Crystal; Space group; Case; Theory; Remark; E_f [eV]
Co5NiAg2; Cm; neutral Ag vacancy (next to 2 Ag and 11 Co), 24-atom cell, from the pure elements; r2SCAN; doubtful: it includes the strain energy of another functional's geometry; 0.5
Ga4TeSeS2; -; neutral S-on-Se antisite in a sheet, 32-atom cell, from the pure elements; PBEsol; -; -0.2
La3Te2S; P-3m1; neutral La vacancy (next to 6 Te), 24-atom cell, from the pure elements; r2SCAN+SOC; doubtful: it includes the strain energy of another functional's geometry; 1.4
Ti3Ir2Zn3; P-62m; neutral Ir-on-Ti antisite, 24-atom cell, from the pure elements; r2SCAN+SOC; doubtful: it includes the strain energy of another functional's geometry; 1.1
tetragonal CsCu4Se3; P4/mmm; neutral Cs-site vacancy, 32-atom supercell, elemental reference states; r2SCAN; -; 2.5
orthorhombic Si5C7; Pmm2; neutral Si-site vacancy (site 2 of 5), 48-atom simulation cell, Si-rich chemical potentials; HSE06; doubtful: it includes the strain energy of another functional's geometry; -1.1
In2GaAl4P7; Imm2; neutral In vacancy, 28-atom cell, from the pure elements; TM; doubtful: it includes the strain energy of another functional's geometry; 4.2
orthorhombic VCr3; Cmcm; neutral vanadium-site vacancy, 32-atom simulation cell, V-rich chemical potentials; HSE06; doubtful: it includes the strain energy of another functional's geometry; 4.5
V6Al2C; Immm; neutral V vacancy (14-fold site), 36-atom cell, from the pure elements; HSE06; doubtful: it includes the strain energy of another functional's geometry; 3.8
trigonal ScInAl2N4; P3m1; neutral antisite In on the Sc sublattice (site 2 of 2), 48-atom supercell, elemental reference states; HSE06; doubtful: it includes the strain energy of another functional's geometry; 3.8
monoclinic Ba2MgAl2As4; C2/m; neutral O interstitial, 36-atom supercell, elemental reference states; PBEsol+D3(BJ); doubtful: it includes the strain energy of another functional's geometry; -2.9
orthorhombic Y7Pd2Se2; Imm2; neutral Pd-site vacancy, 33-atom supercell, elemental reference states; PET-OMat-S (machine-learned potential); -; 2.5